* CrAu₂ in I4/mmm: HSE06 near-Fermi-level density of states (DOS, window half-width ≈ 0.4 eV) 0.268 states/eV per atom, maximum spin magnetic moment on a single atom 4.020 μ_B
* ZnCuAl₄O₈ in F4̄3m, at 8 GPa: PBEsol+U near-Fermi-level density of states (DOS, window half-width ≈ 0.4 eV) 0.206 states/eV per atom, spin polarization around the Fermi energy -95.83 %, maximum spin magnetic moment on a single atom 0.554 μ_B